DFT results

Compound  System  Theory  Remark  Elastic modulus C44 [GPa]  Elastic modulus C55 [GPa]  Elastic modulus C66 [GPa]
polar orthorhombic (Pca21) HfO2 with Sc on 6.25% of the cation sites and compensating vacancies on 1.56% of the O sites  (001) film at 0% biaxial strain, one quasi-random Hf30Sc2O63 cell, single domain, axis 1 the long one and 3 along the polarization as counted from fluorite  r2SCAN+rVV10  not checked against measurements  92  91  129
polar orthorhombic (Pca21) ZrO2 with Se on 6.25% of the anion sites  stress-free, Zr32O60Se4 cell, single domain, axis 1 the long one and 3 along the polarization as counted from fluorite  DFT-r2SCAN  not checked against measurements  49  70  96
polar orthorhombic (Pca21) Hf0.5Zr0.5O2 with In on 12.5% of the cation sites and Nb on 12.5% of the cation sites  stress-free, one quasi-random Hf12Zr12In4Nb4O64 cell, single domain, axis 1 the long one and 3 along the polarization as counted from fluorite  DFT-r2SCAN  not checked against measurements  84  73  114
ZrO2:Y (Pca2₁, 12.5% cation-site substitution, 3.12% of O sites vacant for charge balance)  (111) film at 0% biaxial strain, one quasi-random Zr28Y4O62 cell, single domain, axis 1 the long one and 3 along the polarization as counted from fluorite  DFT-PBEsol  not checked against measurements; a more distorted form of the stress-free polar phase is lower  66  64  94
Hf0.5Zr0.5O2:Eu (Pca2₁, 18.8% cation-site substitution, 4.69% of O sites vacant for charge balance)  stress-free, one quasi-random Hf13Zr13Eu6O61 cell, single domain, axis 1 the long one and 3 along the polarization as counted from fluorite  DFT-r2SCAN  not checked against measurements; the polar phase is strongly distorted; a more distorted form of the stress-free polar phase is lower  61  63  77
polar Pca2₁ HfO2 with cation-site fractions of 12.5% La and 6.25% W  stress-free, one quasi-random Hf26La4W2O64 cell, single domain, axis 1 the long one and 3 along the polarization as counted from fluorite  DFT-HSE06  not checked against measurements  75  52  90
Hf0.5Zr0.5O2 (Pca2₁)  (111) film at 0% biaxial strain, one quasi-random Hf16Zr16O64 cell, single domain, axis 1 the long one and 3 along the polarization as counted from fluorite  DFT (LDA)  not checked against measurements  92  98  138
polar Pca2₁ HfO2 with cation-site fractions of 6.25% La and 6.25% Ta  (001) film at -2% biaxial strain, one quasi-random Hf28La2Ta2O64 cell, single domain, axis 1 the long one and 3 along the polarization as counted from fluorite  DFT-r2SCAN  not checked against measurements  95  96  143
ZrO2:Mg (Pca2₁, 9.38% cation-site substitution, 4.69% of O sites vacant for charge balance)  stress-free, one quasi-random Zr29Mg3O61 cell, single domain, axis 1 the long one and 3 along the polarization as counted from fluorite  DFT-HSE06  not checked against measurements; a more distorted form of the stress-free polar phase is lower  64  62  79
polar orthorhombic (Pca21) HfO2 with Ba on 3.12% of the cation sites and compensating vacancies on 1.56% of the O sites  (001) film at 0% biaxial strain, one quasi-random Hf31BaO63 cell, single domain, axis 1 the long one and 3 along the polarization as counted from fluorite  DFT (LDA)  not checked against measurements  93  94  129
Pca2_1 Hf0.5Zr0.5O2:Ge with 6.25% Ge on the cation sublattice and 3.12% uncompensated O vacancies on the O sublattice  stress-free, one quasi-random Hf15Zr15Ge2O62 cell, single domain, axis 1 the long one and 3 along the polarization as counted from fluorite  r2SCAN+rVV10  not checked against measurements  85  79  107
polar orthorhombic (Pca21) HfO2 with La on 12.5% of the cation sites, Ti on 6.25% of the cation sites and compensating vacancies on 3.12% of the O sites  stress-free, one quasi-random Hf26La4Ti2O62 cell, single domain, axis 1 the long one and 3 along the polarization as counted from fluorite  DFT (LDA)  not checked against measurements; the polar phase is strongly distorted  64  55  83
polar o-ZrO2 with 6.25% of the cations replaced by Si  (111) film at 0% biaxial strain, one quasi-random Zr30Si2O64 cell, single domain, axis 1 the long one and 3 along the polarization as counted from fluorite  DFT-PBEsol  not checked against measurements  72  36  86
polar orthorhombic (Pca21) HfO2 with Y on 6.25% of the cation sites and Nb on 6.25% of the cation sites  (001) film at -2% biaxial strain, one quasi-random Hf28Y2Nb2O64 cell, single domain, axis 1 the long one and 3 along the polarization as counted from fluorite  DFT-PBEsol  not checked against measurements  90  99  146
ZrO2:La (Pca2₁, 6.25% cation-site substitution, 1.56% of O sites vacant for charge balance)  (001) film at +2% biaxial strain, one quasi-random Zr30La2O63 cell, single domain, axis 1 the long one and 3 along the polarization as counted from fluorite  r2SCAN+rVV10  not checked against measurements  76  56  84
polar orthorhombic (Pca21) HfO2 with Sr on 3.12% of the cation sites and compensating vacancies on 1.56% of the O sites  stress-free, one quasi-random Hf31SrO63 cell, single domain, axis 1 the long one and 3 along the polarization as counted from fluorite  DFT (LDA)  not checked against measurements  92  93  129